Computed values

CuO [P42/mmc], +3% biaxial strain in the (001) plane, other dimensions held / vdW-DF-cx / density of states within about 0.2 eV of the Fermi level: 0.540 states/eV per atom / mean Fermi velocity: 3.071 10⁵ m/s / energy relative to the unstrained cell: 15.65 meV/atom / mean in-plane stress, positive in tension: 7.523 GPa
EuNaInHg [P4/nmm] / PW91 (remark: doubtful) / density of states within about 0.2 eV of the Fermi level: 0.901 states/eV per atom / spin polarisation near the Fermi level: 32.57 %
Au / rev-vdW-DF2 / density of states within about 0.2 eV of the Fermi level: 0.291 states/eV per atom / mean Fermi velocity: 13.17 10⁵ m/s / shear modulus (Hill average): 22.21 GPa / Young's modulus (Hill average): 63.67 GPa / elastic constant C11: 176.3 GPa / elastic constant C12: 151.6 GPa; vs experiment: shear modulus = 28 GPa (hard), Young's modulus = 78 GPa (fcc), C11 = 186 GPa (fcc), C12 = 163 GPa (fcc, 298 K)
Ag2NiSn [P4/nmm], +3% biaxial strain in the (110) plane / vdW-DF2 / density of states within about 0.2 eV of the Fermi level: 0.493 states/eV per atom
ordered Hf0.5Zr0.5N [P-6m2], +1.5% biaxial strain in the (10-10) plane / vdW-DF-C09 / density of states within about 0.2 eV of the Fermi level: 0.279 states/eV per atom / energy relative to the unstrained cell: 9.330 meV/atom / mean in-plane stress, positive in tension: 8.170 GPa
Si2GeC [Cm], at 4 GPa / LAK / density of states within about 0.2 eV of the Fermi level: 0.091 states/eV per atom
TaW [Cmmm] / PW91 / density of states within about 0.2 eV of the Fermi level: 0.740 states/eV per atom / mean Fermi velocity: 6.474 10⁵ m/s
Nb3Sn [Pm-3m], -1.5% biaxial strain in the (111) plane, other dimensions held / PW91 / density of states within about 0.2 eV of the Fermi level: 1.004 states/eV per atom / energy relative to the unstrained cell: 9.930 meV/atom / mean in-plane stress, positive in tension: -6.137 GPa
B2 ScPt [Pm-3m] / PBE / density of states within about 0.2 eV of the Fermi level: 0.629 states/eV per atom / mean Fermi velocity: 6.860 10⁵ m/s
Au2Bi [Fd-3m] / PBEsol / density of states within about 0.2 eV of the Fermi level: 0.229 states/eV per atom
Au4CuIn2Sn [Pmm2], at 16 GPa / PBEsol / density of states within about 0.2 eV of the Fermi level: 0.295 states/eV per atom
AlZn [P-6m2] / PBEsol / density of states within about 0.2 eV of the Fermi level: 0.340 states/eV per atom
In2GaAlSe6 [R3] / PBE (remark: doubtful) / density of states within about 0.2 eV of the Fermi level: 0.013 states/eV per atom
rock-salt ScN [Fm-3m] / WC / density of states within about 0.2 eV of the Fermi level: 0.030 states/eV per atom
MoReTe4 [P-6m2], at 0.5 GPa / r2SCAN / density of states within about 0.2 eV of the Fermi level: 0.323 states/eV per atom / spin polarisation near the Fermi level: 78.34 % / largest spin moment on one atom: 0.861 μB
Ru2Nb3N5 [R-3m], at 3 GPa / PBE / density of states within about 0.2 eV of the Fermi level: 0.341 states/eV per atom
Au3Cu3Sn2 [Amm2], +4.5% uniaxial strain along [100] / LDA / density of states within about 0.2 eV of the Fermi level: 0.271 states/eV per atom
Sc2InP3 [P-6m2], at 5 GPa / PBEsol / density of states within about 0.2 eV of the Fermi level: 0.198 states/eV per atom
AuCuSn2 [Pnnm], +3% biaxial strain in the (100) plane / PBE / density of states within about 0.2 eV of the Fermi level: 0.359 states/eV per atom / energy relative to the unstrained cell: 15.75 meV/atom / mean in-plane stress, positive in tension: 3.837 GPa
CoAgAl2 [P4/mmm], -3.6% biaxial strain in the (001) plane, other dimensions held / PBEsol / density of states within about 0.2 eV of the Fermi level: 0.399 states/eV per atom / spin polarisation near the Fermi level: 12.36 % / largest spin moment on one atom: 0.377 μB / energy relative to the unstrained cell: 38.83 meV/atom / mean in-plane stress, positive in tension: -13.60 GPa
Re2SSe2Te [P3m1] / rSCAN / density of states within about 0.2 eV of the Fermi level: 0.811 states/eV per atom
Hf4ZrCN4 [R3m], +1.2% uniaxial strain along [1-100] / PBEsol / density of states within about 0.2 eV of the Fermi level: 0.304 states/eV per atom
Cu2CdPbSe4 [P4mm] / LDA / density of states within about 0.2 eV of the Fermi level: 0.460 states/eV per atom
PbHgSe2 [P-6m2] / vdW-DF2 / density of states within about 0.2 eV of the Fermi level: 0.175 states/eV per atom
CrNbO4 [Cmmm] / PBE / density of states within about 0.2 eV of the Fermi level: 0.177 states/eV per atom / spin polarisation near the Fermi level: 88.20 % / largest spin moment on one atom: 2.283 μB
SnZn2SeTe2 [P3m1] / LDA / density of states within about 0.2 eV of the Fermi level: 0.165 states/eV per atom
FeCoB2 [P21/m] / PBE / density of states within about 0.2 eV of the Fermi level: 0.647 states/eV per atom / spin polarisation near the Fermi level: -67.67 % / largest spin moment on one atom: 1.045 μB
PtRuCuAl [Pmmm], at 9 GPa / PBEsol / density of states within about 0.2 eV of the Fermi level: 0.741 states/eV per atom
ZnZrO2Se [P4/mmm] / LDA / density of states within about 0.2 eV of the Fermi level: 0.261 states/eV per atom
HfTaAlC [P-3m1], -2.4% uniaxial strain along [0001] / PBE / density of states within about 0.2 eV of the Fermi level: 0.301 states/eV per atom / energy relative to the unstrained cell: 6.987 meV/atom / uniaxial stress, positive in tension: -5.992 GPa
PtPdSi2 [Pmn21] / PBEsol / density of states within about 0.2 eV of the Fermi level: 0.254 states/eV per atom
NbSi4C5 [I-4m2] / GFN1-xTB (tight binding) / density of states within about 0.2 eV of the Fermi level: 0.457 states/eV per atom